Na2Tl (C2221), r2SCAN structure, axes a < c < b by LAK + Boltzmann transport with a constant mean free path (remark: the same calculation in r2SCAN missed its lab check) → apparent charge-carrier density from the modulus of the mean Hall constant at 295 K 0.163 ×10²² cm⁻³, Hall mobility μH at 295 K per nanometer of mean free path 3.11 cm²/(V s)
SiMe3(OMe) adsorbed on bare β-Mo2N(001), coverage 0.69 per nm², intact by r2SCAN+rVV10 (remark: the surface is metastable, as it has a lower form) → min. d(O–Mo), adsorbate O to surface Mo 2.30 angstrom, largest Si-O bond length change, adsorbed minus free molecule 0.048 angstrom, largest C-O bond length change, adsorbed minus free molecule 0.028 angstrom, largest C-H bond length change, adsorbed minus free molecule 0.016 angstrom
the gas-phase reaction RuO2 → RuO + O by PBE0-D3(BJ) (remark: not checked against measurements; spin-orbit coupling is treated only roughly) → heat of reaction, ΔH, at 298 K 489.6 kJ/mol, ΔrS(298 K, 1 bar) 133 J/(mol K)
InGaZnO4 (P2/m), Zn on In's site, with its cations ordered, in its lowest form at each charge by r2SCAN meta-GGA (remark: not checked against measurements) → relaxation volume in charge state -1 with the Fermi level at the valence band maximum -5.5 Å^3, relaxation volume of the defect with charge -1, electron chemical potential at the CBM -8.7 Å^3, sensitivity of the defect formation energy to biaxial tensile strain in the (001) plane, charge state -1, electron chemical potential at the VBM 40 meV/%, strain sensitivity of the charged-state formation energy at the VBM, q = -1, uniaxial tensile stress along [100], signed per unit tensile strain 28 meV/%
wurtzite-type Zn0.67Mg0.33O containing Zr at 4.17% of cation sites and charge-balancing cation vacancies at 4.17% of cation sites, cell and ions relaxed to zero stress, single Zn28Mg16Zr2O48 SQS cell by HSE06 hybrid DFT (remark: not checked against measurements) → unit-cell parameter a 3.301 angstrom, c-axis length 5.054 angstrom
rutile GeO2, (V(O) + F(O)) complex, lowest-energy configuration for each charge state by r2SCAN meta-GGA (remark: not checked against measurements) → lowest of the three principal elastic dipole components, charge +1, Fermi level pinned to the VBM (positive = lattice dilation) -5.1 eV, intermediate principal component of the defect elastic dipole in charge state +1, Fermi energy at the valence-band maximum, positive for a defect that expands the host 1.3 eV, highest elastic dipole principal value for the defect with charge +1, Fermi level at the top of the valence band (expansion positive) 14.7 eV
a-InGaZnO (In:Ga:Zn = 2:1:1), O atom (bonded to 3 In and 1 Ga; 3.88 Å from the defect) at interstitial H (charge +1; as a hydroxyl; nearest metals Ga at 2.5 Å, In at 2.6 Å, In at 2.6 Å, Zn at 2.8 Å and In at 2.9 Å) by LAK on r2SCAN geometries (remark: such values missed their lab check; a learned potential made the glass) → nuclear quadrupole coupling constant C_Q of ¹⁷O 2.73 MHz
[Au(H2O)2]+ (solvent: water), linearly coordinated, singlet spin state by B3LYP-D4/C-PCM with no outer waters → Au–Ow bond distance 2.071 angstrom